Computed values

r2SCAN+rVV10 gives W15Te6Se10S14 in P-6 (gap: HSE06, wavelength: 589, thickness: 500) a calculated Kane energy at the minimum direct band gap of 0.00 eV.
phonons alone in r2SCAN, at 300 K gives vasilite (Pd16S7) (spin-orbit: if heavy) a ρph(300 K) from r2SCAN with any SOC correction of 187.32 μΩ cm and a r2SCAN electron mean free path at 300 K, including any spin-orbit correction of 1.9 nm.
r2SCAN+rVV10 predicts that YZrN2 in #194 has a bulk elastic modulus of 214 GPa.
Boltzmann equation in the hybrid HSE06 gives Cs3VO4 in Pnma (temperature: 300) a mean phonon Γ/ω (HSE06, 300 K) of 24.8 %.